Computed values

- indium zinc oxide (amorphous, 2 In per 1 Zn), O atom (bonded to 2 In and 1 Zn; 3.07 Å from the defect) at interstitial H (charge -1; as a hydroxyl; nearest metals Zn at 2.4 Å, Zn at 2.5 Å, In at 2.7 Å, In at 2.8 Å and In at 3.0 Å): LAK on r²SCAN geometries (remark: such values missed their lab check; a learned potential made the glass; metals trap two of the electrons, and in HSE06 such forms are almost never as stable as charge +1; includes a lasting rearrangement of the glass; the sign means little, as η is near 1) oxygen-17 quadrupolar coupling C_Q 2.64 MHz
- Sn substituting for Al at the Σ5 (310)[001] symmetric tilt grain boundary in CsCl-type IrAl, one solute atom per 0.85 nm²: DFT-r2SCAN (remark: not checked against measurements) Rice-Wang ΔW_sep per solute, most favorable free-surface site on either side of the fracture (< 0 embrittling) -1.23 eV, areal change in separation energy caused by the solute, for the most favorable site on either fracture surface -0.23 J m⁻², segregation energy at the free surface for the solute in its preferred site on either fracture surface, zero at a substitutional site in bulk IrAl (negative = segregates) -3.26 eV
- amorphous Al2O3 with 7.2 F per nm², etch step HBr(g) → Br (on 1 Al) + H (on 1 O), with the surface's O-Al and O-Al parted (HBr splitting its H-Br bond, starting over Al and O), 1.11 nm² cell: r²SCAN+rVV10 (remark: a surface atom is also pulled from its site; one patch of a glass that a learned potential made; the surface is metastable, as it has a lower form; charges from the smooth valence density) total Bader charge of the gas-derived atoms in the adsorbed product state -0.09 e
- beta-Si3N4, Mg_Si-Si_N associate, charge +1, on the N site with 3 Si at 1.73 Å, atom: N with 3 Si at 1.75 to 1.88 Å and 1 Mg at 2.20 Å, 1.9 Å from the defect: PBEsol ΔSCF on r²SCAN geometries (remark: such values missed their lab check) N 1s core-level shift relative to the same site in the perfect crystal 0.31 eV, N 1s core-level binding energy shift relative to the average over N sites in the perfect crystal 0.41 eV
- ordered Hf0.5Zr0.5O2 [P21], Cr_i, atomically ordered alloy: DFT-r2SCAN Q_Bader(Cr), q = +5 2.13 e, Q_Bader(Cr), q = +4 1.96 e, Q_Bader(Cr), q = +3 1.74 e, Q_Bader(Cr), q = +2 1.46 e, Q_Bader(Cr), q = -1 0.68 e, Q_Bader(Cr), q = -2 0.52 e
- TiO2-ended tetragonal SrTiO3(001) after HF adsorption at 2.5 per nm² on the bare surface, 1.21 nm^2 surface supercell: HSE06//r²SCAN+rVV10 (remark: a rebuilt layer, which a real surface needn't reach) vacuum-referenced VBM of the slab's upper half -7.54 eV, CBM of the slab's upper half vs. vacuum -4.07 eV
- a-LaAlO3, reaction Al-O + H2S → Al-SH + H-O of one molecule with one Al-O bond, one 1.73 Å Al–O bond chosen for a low transition state, attacked Al bonded to 4 O, leaving O bonded to 2 Al and 1 La at 114° and 138° to the bond, in the product: r²SCAN+rVV10 (remark: a learned potential made the glass; other bonds change too; the attacked bond doesn't fully break) attacked-Al Bader charge 2.49 e, q_Bader(leaving O) -1.53 e, atoms-in-molecules (AIM) net charge of the molecule's sulfur -0.88 e, transferred-H Bader charge 0.63 e
- H atom transfer from adsorbed CH3N(CH3)CH2CH to the Al-terminated NiAl(100) surface, leaving CH3N(CH3)CHCH*: harmonic transition-state theory on RPBE//rev-vdW-DF2 log₁₀ of the forward rate constant k_f (s⁻¹) at 200 °C 4.5, log₁₀ of the forward rate constant k_f (s⁻¹) at 300 °C 6.1, log₁₀ of the forward rate constant k_f (s⁻¹) at 400 °C 7.2, log10 of the backward rate constant in site⁻¹ s⁻¹ at 300 °C and unit coverages 2.2